Simulation summary

compound, case, method, harmonic average of the effective mass of holes over crystal directions [m₀], total energy per atom referenced to zero strain [meV atom⁻¹], direction-averaged in-plane stress σip (positive for tension) [GPa], lab value
zinc blende SiC, -1.5% (111) biaxial strain, GFN1-xTB (tight binding), 0.741, 8.005, -7.763, "unstrained SiC (3C, F-43m): hole mass 0.45 m_e"